At the PBEsol level, Mo2LaSi2C (space group P4/mmm, no. 123) shows a formation energy from the elements of -0.55 eV atom⁻¹.
According to PBEsol, CsRbSiH6 (space group F-43m) has a formation energy from the elements of -0.24 eV atom⁻¹.